First-principles data

| compound | symmetry | system | functional | remark | result |
|---|---|---|---|---|---|
| Al/P co-doped tetragonal HfO<sub>2</sub> (P42/nmc) with 3.12% Al and 3.12% P on the cation sites | - | σ = 0, single SQS configuration, Hf<sub>30</sub>AlPO<sub>64</sub> | hybrid DFT (HSE06) | not checked against measurements; the tetragonal cell is distorted, and is tetragonal only on average | computed band gap (counting any defect levels) 6.12 eV |
| ligand exchange [Hf(OH)<sub>4</sub>(H<sub>2</sub>O)<sub>2</sub>] + C<sub>6</sub>H<sub>6</sub>O<sub>3</sub> → [Hf(C<sub>6</sub>H<sub>5</sub>O<sub>3</sub>)(OH)<sub>3</sub>(H<sub>2</sub>O)] + 2 H<sub>2</sub>O in water | - | ligand, in any protonation state: maltolate | DLPNO-CCSD(T)/CBS//B3LYP-D4 plus ωB97M-V/SMD solvation with no outer waters | not checked against measurements, and ωB97M-V/SMD's mean absolute error on binding constants is 9.3 log units | logarithm of the equilibrium constant (log_10 K) at 25 °C 9.1 |
| hydroxylated wurtzite ZnO(0001), with 5.6 bridging OH per nm² | - | C atom (in C5H14NOSn; bonded to H, 2 C and Sn) of the adsorbed product of the step O-Sn(iPr)(NMe2)2* + H2O → O-Sn(iPr)(NMe2)(OH)* + HNMe2 (earlier: Sn(iPr)(NMe2)3 binds at O-H and loses NMe2 as HNMe2), coverage 0.92 per nm² | r²SCAN on r²SCAN+rVV10 geometries | the slab has an unscreened polarization field; the product may have lower forms | C Bader charge (ground state) -0.29 e; q<sub>Bader</sub>(C) with the core hole (hole charge included) -1.15 e; adsorbate Bader electron gain in the core-hole state (overstates charge transfer) 0.26 |
| amorphous SiCN:H with a hydrogen content of 21 at.% (simulation cell Si<sub>46</sub>N<sub>32</sub>C<sub>26</sub>H<sub>28</sub>) | - | reaction Si-H + HCl → Si-Cl + H2 of one molecule with one Si-H bond, one typical 1.5 Å bond, first coordination shell of the target Si: 1 × H at 1.50 Å and 3 × C at 1.82, 1.84, 1.88 Å, leaving H 1-fold coordinated by Si | rev-vdW-DF2 on r²SCAN+rVV10 geometries | the same calculation in r2SCAN+rVV10 missed its lab check on reaction energies; the glass is a bond-switching model; this glass's gap and easiest reactions may be those of defects | ΔE<sub>r</sub> (free gas + empty glass → reacted glass + free gaseous byproduct, < 0 if favorable) -0.73 eV |
| polar orthorhombic (Pca21) HfO2 with Ce on 12.5% of the cation sites | - | (001) film at 0% biaxial strain, one quasi-random Hf28Ce4O64 cell, uniform polarization reversal with oxygen crossing the cation planes, through Pbcm | r²SCAN+rVV10 | this method missed its lab check; real films switch at far lower fields | intrinsic coercive field from max. dE/dP along the path, forward switching 16.2 MV/cm; intrinsic coercive field from the maximum slope of the switching path, backward 16.1 MV/cm |
| gaseous NbF5(OH2) | - | name: aquapentafluoroniobium | binary-encounter-Bethe (BEB) theory on G0W0 levels//ωB97X-D3(BJ) | not checked against measurements | maximum total electron ionization cross section σ<sub>max</sub> 12.2 Å²; electron energy at which the ionization cross section peaks 112 eV |
| monoclinic zirconium oxide | - | H interstitial defect next to Si incorporated on the Zr sublattice, charge 0, spin 1/2, about C1 symmetry, nucleus: Zr with 7 O at 2.04 to 2.27 Å, 3.37 Å from the atom with the most spin | PBEsol on HSE06 geometries | this charge is never the stable one; the isotropic part lacks core polarization | anisotropic component (A∥ − A<sub>iso</sub>)/2 of the ⁹¹Zr hyperfine tensor -1.22 MHz |
| orthorhombic Sb2Se3 | Pnma | Ge on Se's site, on the 4c site with 3 Sb neighbours at a mean 2.87 Å | r²SCAN+rVV10 | - | shortest Ge–Sb bond length, q = -2 2.71 Å; Ge displacement from the ideal lattice site, charge state -2 0.23 Å |